Computed values

r2SCAN+rVV10 run on Cs2CdPH (P21/m) finished: electron effective mass = 0.63 electron masses
r2SCAN+U run on strontium tantalum vanadium oxide (Sr3Ta2VO9) (P-3m1, no. 164) finished: electron effective mass = 0.79 electron masses